Crystal	Symmetry	System	Functional	Result
Ba2Cl6Sr	P-62m, no. 189	S_Cl defect (12-fold site), site fraction 1/36	hybrid DFT (HSE06)	cell length a 8.058 angstrom; lattice parameter c 4.509 angstrom; mean distance between the dopant and its 12 nearest neighbours 3.410 angstrom; relative change in mean atomic volume 0.236 %
Hf2N (010)	Pnnm, no. 58	t_film = 5.4 Å	DFT (r2SCAN)	work function φ 3.7 eV